Computed values

We ran r2SCAN on oxygen-site tellurium (TeO) in beta-Ga2O3 (C2/m) (on O bonded to 3 Ga at 1.91 Å on average, magnetization 1 μB per cell at charge +1 and 0 μB per cell at charge 0) (remark: one charge is never the lowest (negative U); such barriers missed their lab check, and real ones can be far lower) and found that its electron capture barrier Eb (classical, CCD, initial charge state q = +1) is 0.11 eV and its electron capture barrier from Marcus theory (initial charge state +1) is 0.14 eV.
We ran HSE06 on r²SCAN geometries on an O atom (bonded to 2 In and 2 Zn; 3.31 Å from the defect) at interstitial H (charge -1; as a hydroxyl; nearest metals Zn at 2.4 Å, In at 2.6 Å, In at 2.6 Å, In at 3.0 Å and In at 3.0 Å) in amorphous InGaZnO_x (In/Ga/Zn molar ratio 4/2/3) (remark: such values missed their lab check; a learned potential made the glass; it may ionize in a larger cell; metals trap two of the electrons, and in HSE06 such forms are almost never as stable as charge +1; includes a lasting rearrangement of the glass) and found that its ¹⁷O quadrupolar coupling constant C_Q is -2.74 MHz.
We ran binary-encounter-Bethe (BEB) theory on Hartree-Fock orbitals with an ωB97M-V threshold on gaseous Ti(OMe)3 (name: trimethoxotitanium) (remark: not checked against measurements; Hartree-Fock's electronic state may differ from DFT's) and found that its electron-impact total ionization cross section (TICS) at 8 eV is 0.0611 Å², its electron-impact total ionization cross section (TICS) at 10 eV is 0.196 Å², its electron-impact total ionization cross section (TICS) at 12 eV is 0.403 Å², its electron-impact total ionization cross section (TICS) at 15 eV is 1.77 Å², its electron-impact total ionization cross section (TICS) at 20 eV is 4.82 Å² and its electron-impact total ionization cross section (TICS) at 30 eV is 9.94 Å².
When AlCl3 adsorbed on Si(100)-(2×1) with one OH and one H per dimer, all OH on the same side of the row (undissociated, 0.85 molecules/nm²) is calculated with CCSD(T)-corrected RPA+rSE//r²SCAN+rVV10 (remark: not checked against measurements; counts from the monomer, though the vapour can be largely dimers), the adsorption energy, negative when adsorption is favourable is -1.98 eV.